pseudomorphic Ta overlayer on Au(110) by RPBE (remark: the same calculation in r2SCAN+rVV10 missed its lab check on wetting) -> energy per atom to add monolayer 1 from the unstrained bulk metal (negative if it wets) 1.53 eV, energy per atom to add monolayer 2 from the unstrained bulk metal 0.06 eV, energy per atom to add monolayer 3 from the unstrained bulk metal 0.01 eV, change in surface energy from the first monolayer, against the bulk metal 1.97 J/m², binding energy per atom of the first monolayer against free atoms (positive if bound) 5.94 eV, energy per atom to bury the first monolayer under the substrate's top layer -1.25 eV
pseudomorphic Pt overlayer on W(110) by r²SCAN+rVV10 (remark: this method missed its lab check on wetting) -> energy per atom to add monolayer 1 from the unstrained bulk metal (negative if it wets) -1.05 eV, energy per atom to add monolayer 2 from the unstrained bulk metal 0.02 eV, energy per atom to add monolayer 3 from the unstrained bulk metal 0.21 eV, change in surface energy from the first monolayer, against the bulk metal -2.39 J/m², binding energy per atom of the first monolayer against free atoms (positive if bound) 7.16 eV, energy per atom to bury the first monolayer under the substrate's top layer 1.03 eV
pseudomorphic Al on clean TiN(100) by rev-vdW-DF2 (remark: the same calculation in r2SCAN+rVV10 missed its lab check on wetting) -> energy per atom to add monolayer 1 from the unstrained bulk metal (negative if it wets) 0.09 eV, energy per atom to add monolayer 2 from the unstrained bulk metal 0.11 eV, energy per atom to add monolayer 3 from the unstrained bulk metal 0.16 eV, change in surface energy from the first monolayer, against the bulk metal 0.17 J/m², binding energy per atom of the first monolayer against free atoms (positive if bound) 3.25 eV
pseudomorphic Mo on clean TiC(100) by r²SCAN+rVV10 (remark: this method missed its lab check on wetting) -> energy per atom to add monolayer 1 from the unstrained bulk metal (negative if it wets) 1.35 eV, energy per atom to add monolayer 2 from the unstrained bulk metal -0.13 eV, energy per atom to add monolayer 3 from the unstrained bulk metal 0.35 eV, change in surface energy from the first monolayer, against the bulk metal 2.31 J/m², binding energy per atom of the first monolayer against free atoms (positive if bound) 4.64 eV
pseudomorphic Re overlayer on Os(0001) by RPBE (remark: the same calculation in r2SCAN+rVV10 missed its lab check on wetting) -> energy per atom to add monolayer 1 from the unstrained bulk metal (negative if it wets) -0.11 eV, energy per atom to add monolayer 2 from the unstrained bulk metal -0.06 eV, energy per atom to add monolayer 3 from the unstrained bulk metal -0.06 eV, change in surface energy from the first monolayer, against the bulk metal -0.26 J/m², binding energy per atom of the first monolayer against free atoms (positive if bound) 7.15 eV, energy per atom to bury the first monolayer under the substrate's top layer -0.27 eV
pseudomorphic Zn overlayer on Ag(111) by r²SCAN+rVV10 (remark: this method missed its lab check on wetting) -> energy per atom to add monolayer 1 from the unstrained bulk metal (negative if it wets) 0.02 eV, energy per atom to add monolayer 2 from the unstrained bulk metal -0.02 eV, energy per atom to add monolayer 3 from the unstrained bulk metal 0.01 eV, change in surface energy from the first monolayer, against the bulk metal 0.05 J/m², binding energy per atom of the first monolayer against free atoms (positive if bound) 1.66 eV, energy per atom to bury the first monolayer under the substrate's top layer -0.04 eV
pseudomorphic V overlayer on Ta(110) by GGA-PBEsol (remark: the same calculation in r2SCAN+rVV10 missed its lab check on wetting) -> energy per atom to add monolayer 1 from the unstrained bulk metal (negative if it wets) 0.25 eV, energy per atom to add monolayer 2 from the unstrained bulk metal 0.00 eV, energy per atom to add monolayer 3 from the unstrained bulk metal 0.13 eV, change in surface energy from the first monolayer, against the bulk metal 0.53 J/m², energy per atom to bury the first monolayer under the substrate's top layer -0.11 eV
pseudomorphic Au on W(110) by RPBE (remark: the same calculation in r2SCAN+rVV10 missed its lab check on wetting) -> energy per atom to add monolayer 1 from the unstrained bulk metal (negative if it wets) -0.61 eV, energy per atom to add monolayer 2 from the unstrained bulk metal -0.07 eV, energy per atom to add monolayer 3 from the unstrained bulk metal 0.04 eV, change in surface energy from the first monolayer, against the bulk metal -1.35 J/m², binding energy per atom of the first monolayer against free atoms (positive if bound) 3.07 eV, energy per atom to bury the first monolayer under the substrate's top layer 1.70 eV
pseudomorphic V on bare TiN(100) by rev-vdW-DF2 (remark: the same calculation in r2SCAN+rVV10 missed its lab check on wetting) -> energy per atom to add monolayer 1 from the unstrained bulk metal (negative if it wets) 1.12 eV, energy per atom to add monolayer 2 from the unstrained bulk metal -0.50 eV, energy per atom to add monolayer 3 from the unstrained bulk metal -0.23 eV, change in surface energy from the first monolayer, against the bulk metal 2.00 J/m²
pseudomorphic Rh on Pt(110) by r²SCAN+rVV10 (remark: this method missed its lab check on wetting; the slab's magnetism may be an artefact) -> energy per atom to add monolayer 1 from the unstrained bulk metal (negative if it wets) 0.12 eV, energy per atom to add monolayer 2 from the unstrained bulk metal 0.17 eV, energy per atom to add monolayer 3 from the unstrained bulk metal 0.09 eV, change in surface energy from the first monolayer, against the bulk metal 0.17 J/m², binding energy per atom of the first monolayer against free atoms (positive if bound) 5.67 eV, energy per atom to bury the first monolayer under the substrate's top layer -0.09 eV
pseudomorphic Au overlayer on Re(0001) by GGA-PBEsol (remark: the same calculation in r2SCAN+rVV10 missed its lab check on wetting) -> energy per atom to add monolayer 1 from the unstrained bulk metal (negative if it wets) -0.48 eV, energy per atom to add monolayer 2 from the unstrained bulk metal -0.03 eV, energy per atom to add monolayer 3 from the unstrained bulk metal 0.02 eV, change in surface energy from the first monolayer, against the bulk metal -1.18 J/m², binding energy per atom of the first monolayer against free atoms (positive if bound) 4.22 eV, energy per atom to bury the first monolayer under the substrate's top layer 1.61 eV
pseudomorphic V overlayer on Pd(110) by rev-vdW-DF2 (remark: the same calculation in r2SCAN+rVV10 missed its lab check on wetting) -> energy per atom to add monolayer 1 from the unstrained bulk metal (negative if it wets) -0.07 eV, energy per atom to add monolayer 2 from the unstrained bulk metal 0.49 eV, energy per atom to add monolayer 3 from the unstrained bulk metal -0.40 eV, change in surface energy from the first monolayer, against the bulk metal -0.10 J/m², energy per atom to bury the first monolayer under the substrate's top layer -0.67 eV
pseudomorphic Ir on Al(110) by RPBE (remark: the same calculation in r2SCAN+rVV10 missed its lab check on wetting; the first layer mixes with or tears the substrate; includes a change of the substrate itself) -> energy per atom to add monolayer 1 from the unstrained bulk metal (negative if it wets) -1.70 eV, change in surface energy from the first monolayer, against the bulk metal -2.33 J/m², binding energy per atom of the first monolayer against free atoms (positive if bound) 8.23 eV
pseudomorphic Co on Rh(110) by GGA-PBEsol (remark: the same calculation in r2SCAN+rVV10 missed its lab check on wetting) -> energy per atom to add monolayer 1 from the unstrained bulk metal (negative if it wets) 0.05 eV, energy per atom to add monolayer 2 from the unstrained bulk metal 0.35 eV, change in surface energy from the first monolayer, against the bulk metal 0.07 J/m², binding energy per atom of the first monolayer against free atoms (positive if bound) 5.77 eV, energy per atom to bury the first monolayer under the substrate's top layer 0.18 eV
pseudomorphic Mo overlayer on Al(110) by GGA-PBEsol (remark: the same calculation in r2SCAN+rVV10 missed its lab check on wetting) -> energy per atom to add monolayer 1 from the unstrained bulk metal (negative if it wets) 1.34 eV, energy per atom to add monolayer 2 from the unstrained bulk metal 0.16 eV, energy per atom to add monolayer 3 from the unstrained bulk metal 0.11 eV, change in surface energy from the first monolayer, against the bulk metal 1.88 J/m², binding energy per atom of the first monolayer against free atoms (positive if bound) 5.78 eV, energy per atom to bury the first monolayer under the substrate's top layer -1.53 eV
pseudomorphic Fe on Co(0001) by r²SCAN+rVV10 (remark: this method missed its lab check on wetting) -> energy per atom to add monolayer 1 from the unstrained bulk metal (negative if it wets) 0.17 eV, energy per atom to add monolayer 2 from the unstrained bulk metal 0.09 eV, energy per atom to add monolayer 3 from the unstrained bulk metal 0.10 eV, change in surface energy from the first monolayer, against the bulk metal 0.50 J/m², binding energy per atom of the first monolayer against free atoms (positive if bound) 4.72 eV, energy per atom to bury the first monolayer under the substrate's top layer -0.10 eV
pseudomorphic Cu overlayer on Mo(110) by rev-vdW-DF2 (remark: the same calculation in r2SCAN+rVV10 missed its lab check on wetting) -> energy per atom to add monolayer 1 from the unstrained bulk metal (negative if it wets) -0.25 eV, energy per atom to add monolayer 2 from the unstrained bulk metal 0.10 eV, energy per atom to add monolayer 3 from the unstrained bulk metal 0.15 eV, change in surface energy from the first monolayer, against the bulk metal -0.57 J/m², binding energy per atom of the first monolayer against free atoms (positive if bound) 3.85 eV, energy per atom to bury the first monolayer under the substrate's top layer 1.11 eV
pseudomorphic Ru overlayer on Cu(111) by r²SCAN+rVV10 (remark: this method missed its lab check on wetting) -> energy per atom to add monolayer 1 from the unstrained bulk metal (negative if it wets) 0.94 eV, energy per atom to add monolayer 2 from the unstrained bulk metal 0.29 eV, energy per atom to add monolayer 3 from the unstrained bulk metal 0.38 eV, change in surface energy from the first monolayer, against the bulk metal 2.73 J/m², binding energy per atom of the first monolayer against free atoms (positive if bound) 5.73 eV, energy per atom to bury the first monolayer under the substrate's top layer -0.06 eV
Mo grown pseudomorphically on clean θ-TaN(0001) with Ta termination by r²SCAN+rVV10 (remark: this method missed its lab check on wetting; the slab's magnetism may be an artefact) -> energy per atom to add monolayer 1 from the unstrained bulk metal (negative if it wets) 0.20 eV, energy per atom to add monolayer 2 from the unstrained bulk metal 0.16 eV, energy per atom to add monolayer 3 from the unstrained bulk metal 0.34 eV, change in surface energy from the first monolayer, against the bulk metal 0.43 J/m², binding energy per atom of the first monolayer against free atoms (positive if bound) 5.79 eV
pseudomorphic Fe on bare TiC(100) by RPBE (remark: the same calculation in r2SCAN+rVV10 missed its lab check on wetting) -> energy per atom to add monolayer 1 from the unstrained bulk metal (negative if it wets) 1.00 eV, energy per atom to add monolayer 2 from the unstrained bulk metal -0.48 eV, energy per atom to add monolayer 3 from the unstrained bulk metal 0.18 eV, change in surface energy from the first monolayer, against the bulk metal 1.71 J/m², binding energy per atom of the first monolayer against free atoms (positive if bound) 3.27 eV
pseudomorphic Mg overlayer on Zr(0001) by r²SCAN+rVV10 (remark: this method missed its lab check on wetting; the slab's magnetism may be an artefact) -> energy per atom to add monolayer 1 from the unstrained bulk metal (negative if it wets) -0.43 eV, energy per atom to add monolayer 2 from the unstrained bulk metal -0.09 eV, energy per atom to add monolayer 3 from the unstrained bulk metal -0.05 eV, change in surface energy from the first monolayer, against the bulk metal -0.76 J/m², binding energy per atom of the first monolayer against free atoms (positive if bound) 2.24 eV, energy per atom to bury the first monolayer under the substrate's top layer 0.75 eV
pseudomorphic Rh overlayer on Pd(111) by r²SCAN+rVV10 (remark: this method missed its lab check on wetting; the program warned about an electronic state; the slab's magnetism may be an artefact) -> energy per atom to add monolayer 1 from the unstrained bulk metal (negative if it wets) 0.40 eV, energy per atom to add monolayer 2 from the unstrained bulk metal 0.03 eV, energy per atom to add monolayer 3 from the unstrained bulk metal 0.07 eV, change in surface energy from the first monolayer, against the bulk metal 0.98 J/m², binding energy per atom of the first monolayer against free atoms (positive if bound) 5.39 eV, energy per atom to bury the first monolayer under the substrate's top layer -0.26 eV
pseudomorphic Cu overlayer on Ni(110) by rev-vdW-DF2 (remark: the same calculation in r2SCAN+rVV10 missed its lab check on wetting) -> energy per atom to add monolayer 1 from the unstrained bulk metal (negative if it wets) -0.29 eV, energy per atom to add monolayer 2 from the unstrained bulk metal -0.03 eV, energy per atom to add monolayer 3 from the unstrained bulk metal -0.02 eV, change in surface energy from the first monolayer, against the bulk metal -0.54 J/m², binding energy per atom of the first monolayer against free atoms (positive if bound) 3.89 eV
pseudomorphic Ir on Pt(111) by r²SCAN+rVV10 (remark: this method missed its lab check on wetting; the slab's magnetism may be an artefact) -> energy per atom to add monolayer 1 from the unstrained bulk metal (negative if it wets) 0.60 eV, energy per atom to add monolayer 2 from the unstrained bulk metal -0.09 eV, energy per atom to add monolayer 3 from the unstrained bulk metal 0.00 eV, change in surface energy from the first monolayer, against the bulk metal 1.43 J/m², binding energy per atom of the first monolayer against free atoms (positive if bound) 6.98 eV, energy per atom to bury the first monolayer under the substrate's top layer -0.41 eV
pseudomorphic Ru overlayer on Pd(111) by GGA-PBEsol (remark: the same calculation in r2SCAN+rVV10 missed its lab check on wetting) -> energy per atom to add monolayer 1 from the unstrained bulk metal (negative if it wets) 0.89 eV, energy per atom to add monolayer 2 from the unstrained bulk metal -0.26 eV, energy per atom to add monolayer 3 from the unstrained bulk metal -0.03 eV, change in surface energy from the first monolayer, against the bulk metal 2.19 J/m², binding energy per atom of the first monolayer against free atoms (positive if bound) 6.88 eV, energy per atom to bury the first monolayer under the substrate's top layer -0.58 eV
pseudomorphic Pd overlayer on Ta(100) by r²SCAN+rVV10 (remark: this method missed its lab check on wetting; this method wrongly makes the bulk metal magnetic) -> energy per atom to add monolayer 1 from the unstrained bulk metal (negative if it wets) -1.39 eV, energy per atom to add monolayer 2 from the unstrained bulk metal -0.29 eV, energy per atom to add monolayer 3 from the unstrained bulk metal 0.19 eV, change in surface energy from the first monolayer, against the bulk metal -2.05 J/m²
pseudomorphic Co overlayer on Pd(110) by r²SCAN+rVV10 (remark: this method missed its lab check on wetting; the program warned about an electronic state; the slab's magnetism may be an artefact; the reference is hcp Co, though this method puts fcc lower) -> energy per atom to add monolayer 1 from the unstrained bulk metal (negative if it wets) 0.05 eV, change in surface energy from the first monolayer, against the bulk metal 0.08 J/m²
pseudomorphic Au overlayer on Ir(110) by GGA-PBEsol (remark: the same calculation in r2SCAN+rVV10 missed its lab check on wetting) -> energy per atom to add monolayer 1 from the unstrained bulk metal (negative if it wets) -0.66 eV, energy per atom to add monolayer 2 from the unstrained bulk metal -0.02 eV, energy per atom to add monolayer 3 from the unstrained bulk metal 0.00 eV, change in surface energy from the first monolayer, against the bulk metal -1.02 J/m², binding energy per atom of the first monolayer against free atoms (positive if bound) 4.40 eV, energy per atom to bury the first monolayer under the substrate's top layer 1.79 eV
pseudomorphic Nb overlayer on Au(110) by GGA-PBEsol (remark: the same calculation in r2SCAN+rVV10 missed its lab check on wetting) -> energy per atom to add monolayer 1 from the unstrained bulk metal (negative if it wets) 1.04 eV, energy per atom to add monolayer 2 from the unstrained bulk metal 0.08 eV, energy per atom to add monolayer 3 from the unstrained bulk metal -0.05 eV, change in surface energy from the first monolayer, against the bulk metal 1.41 J/m², energy per atom to bury the first monolayer under the substrate's top layer -1.17 eV
pseudomorphic Os overlayer on Fe(100) by GGA-PBEsol (remark: the same calculation in r2SCAN+rVV10 missed its lab check on wetting) -> energy per atom to add monolayer 1 from the unstrained bulk metal (negative if it wets) 0.58 eV, energy per atom to add monolayer 2 from the unstrained bulk metal 0.37 eV, energy per atom to add monolayer 3 from the unstrained bulk metal 0.16 eV, change in surface energy from the first monolayer, against the bulk metal 1.19 J/m², binding energy per atom of the first monolayer against free atoms (positive if bound) 8.88 eV, energy per atom to bury the first monolayer under the substrate's top layer -0.21 eV
pseudomorphic Fe overlayer on Ta(110) by GGA-PBEsol (remark: the same calculation in r2SCAN+rVV10 missed its lab check on wetting) -> energy per atom to add monolayer 1 from the unstrained bulk metal (negative if it wets) 0.20 eV, energy per atom to add monolayer 2 from the unstrained bulk metal 0.26 eV, energy per atom to add monolayer 3 from the unstrained bulk metal 0.47 eV, change in surface energy from the first monolayer, against the bulk metal 0.42 J/m², binding energy per atom of the first monolayer against free atoms (positive if bound) 5.46 eV, energy per atom to bury the first monolayer under the substrate's top layer 0.00 eV
pseudomorphic Nb overlayer on V(100) by RPBE (remark: the same calculation in r2SCAN+rVV10 missed its lab check on wetting; the slab's magnetism may be an artefact) -> energy per atom to add monolayer 1 from the unstrained bulk metal (negative if it wets) -0.07 eV, energy per atom to add monolayer 2 from the unstrained bulk metal 0.41 eV, energy per atom to add monolayer 3 from the unstrained bulk metal 0.17 eV, change in surface energy from the first monolayer, against the bulk metal -0.13 J/m², binding energy per atom of the first monolayer against free atoms (positive if bound) 6.46 eV, energy per atom to bury the first monolayer under the substrate's top layer 0.52 eV